DFT results

At the a mean-field microkinetic model on optB88-vdW//rev-vdW-DF2 (worse than guessing on published processes) level, thermal ALD of Ni2Si on Ni-terminated δ-Ni2Si(100) (b < a < c setting) using a NiCl2/SiCl4/H2 pulse sequence (doses: 10 Pa for 2 s then 100 Pa for 10 s then 100 Pa for 10 s, with 5 s purges) (remark: this model missed its lab check; growth from the precursor alone may be false) shows a lowest temperature of the ALD window (scanned from 50 to 400 °C) of 125 °C and a highest temperature of the ALD window (scanned from 50 to 400 °C) of 175 °C.
According to HSE, an O vacancy with added N near the interface of amorphous Al2O3 on amorphous InGaZnO4 (1.5 Å into the amorphous InGaZnO4 from interface 1) (remark: one site in one model; a nearby site is lower; a lower state of another sort isn't counted; a lower structure may be missing; the passivant doesn't stay bonded at the defect; the defect moves or rebonds away from this site; its depth differs with its charge; not checked against measurements) has a binding energy (positive if bound) relative to a free N atom (Fermi level at the VBM of amorphous InGaZnO4) of 5.99 eV and a binding energy (positive if bound) relative to a free N atom (Fermi level at mid-gap of amorphous InGaZnO4) of 3.36 eV.